First-principles data

crystal; space group; functional; remark; result
Nb5C6; P63/mcm; PET-OMat-S (machine-learned potential); -; "shear modulus (Hill average) 124.3 GPa; Young's modulus (Hill average) 317.1 GPa; elastic constant C11 414.6 GPa; elastic constant C12 120.2 GPa; elastic constant C13 169.0 GPa; elastic constant C33 370.3 GPa"
tantalum niobium antimonide (TaNbSb₂); No. 44; PBEsol; doubtful; "shear modulus (Hill average) 52.82 GPa; Young's modulus (Hill average) 141.0 GPa; Poisson's ratio (Hill average) 0.335; longitudinal speed of sound in a polycrystal 4.530 km/s; transverse speed of sound in a polycrystal 2.256 km/s; elastic Debye temperature 274.5 K"
Co₅Ni₃SiGe₃; No. 156; PET-OMat-S (machine-learned potential); -; "shear modulus (Hill average) 32.04 GPa; Young's modulus (Hill average) 90.28 GPa; elastic constant C11 279.3 GPa; elastic constant C12 223.7 GPa; elastic constant C13 115.7 GPa; elastic constant C33 159.7 GPa"
Lu₂Si₃N₄O₃; No. 113; MACE-MPA-0 (machine-learned potential); -; "shear modulus (Hill average) 85.02 GPa; Young's modulus (Hill average) 215.4 GPa; elastic constant C11 279.1 GPa; elastic constant C12 115.3 GPa; elastic constant C13 70.16 GPa; elastic constant C33 317.4 GPa"
nickel indium antimonide (Ni₂InSb); No. 31; PET-OMat-S (machine-learned potential); -; "shear modulus (Hill average) 29.63 GPa; Young's modulus (Hill average) 80.02 GPa"
AuCuI2; R3m; PBEsol; -; "shear modulus (Hill average) 9.37 GPa; Young's modulus (Hill average) 26.28 GPa; elastic constant C11 54.96 GPa; elastic constant C12 35.49 GPa; elastic constant C13 38.42 GPa"
Cd₂SeTe; No. 156; PET-OMat-S (machine-learned potential); -; "shear modulus (Hill average) 14.01 GPa; Young's modulus (Hill average) 37.50 GPa; elastic constant C11 58.31 GPa; elastic constant C12 31.42 GPa; elastic constant C13 25.77 GPa; elastic constant C33 65.26 GPa"
SnGe₃Se₄; No. 8; SevenNet-l3i5 (machine-learned potential); -; "shear modulus (Hill average) 15.46 GPa; Young's modulus (Hill average) 40.36 GPa"
L12 Pt₃Ga; -; MACE-MPA-0 (machine-learned potential); -; "shear modulus (Hill average) 63.81 GPa; Young's modulus (Hill average) 174.0 GPa; elastic constant C11 267.1 GPa; elastic constant C12 184.9 GPa; elastic constant C44 85.74 GPa; Poisson's ratio (Hill average) 0.363"
magnesium platinum oxide (Mg₂Pt₃O₈); No. 186; PET-OMAD-S (machine-learned potential); -; "shear modulus (Hill average) 58.34 GPa; Young's modulus (Hill average) 153.0 GPa; elastic constant C11 294.7 GPa; elastic constant C12 133.3 GPa; elastic constant C13 87.13 GPa; elastic constant C33 134.1 GPa"
Al₃PAs₂; No. 9; GFN1-xTB (tight binding); -; "shear modulus (Hill average) 31.84 GPa; Young's modulus (Hill average) 82.74 GPa; highest zone-centre vibration of the computed cell 406.9 cm⁻¹; energy relative to the Imm2 order -0.321 meV/atom"
zirconium tantalum titanium silicide (ZrTa₂TiSi₄); No. 25; PET-OMAD-S (machine-learned potential); doubtful: it relaxed to a cell whose proportions differ from the given one's by over 8%; "shear modulus (Hill average) 59.28 GPa; Young's modulus (Hill average) 156.7 GPa; Poisson's ratio (Hill average) 0.322; longitudinal speed of sound in a polycrystal 5.318 km/s; transverse speed of sound in a polycrystal 2.725 km/s; elastic Debye temperature 361.1 K"
Zn₄Te₃S; No. 8; Stillinger-Weber (force field); -; "shear modulus (Hill average) 28.59 GPa; Young's modulus (Hill average) 76.27 GPa; Poisson's ratio (Hill average) 0.334; longitudinal speed of sound in a polycrystal 4.617 km/s; transverse speed of sound in a polycrystal 2.305 km/s; elastic Debye temperature 259.6 K"
silver tantalum niobium oxide (Ag₂TaNbO₆); No. 148; MACE-MPA-0+D3(BJ) (machine-learned potential); -; "shear modulus (Hill average) 68.93 GPa; Young's modulus (Hill average) 183.4 GPa; elastic constant C11 288.7 GPa; elastic constant C12 120.9 GPa; elastic constant C13 136.3 GPa; elastic constant C33 258.3 GPa"
sodium manganese zinc arsenide (Na₂MnZnAs₂); No. 115; SevenNet-0 (machine-learned potential); -; "shear modulus (Hill average) 12.24 GPa; Young's modulus (Hill average) 31.82 GPa; highest zone-centre vibration of the computed cell 168.8 cm⁻¹"
RuNiTi2; P4/mmm; PET-OMat-S (machine-learned potential); -; "shear modulus (Hill average) 59.57 GPa; Young's modulus (Hill average) 160.5 GPa; elastic constant C11 268.1 GPa; elastic constant C12 127.1 GPa; elastic constant C13 142.8 GPa; elastic constant C33 217.3 GPa"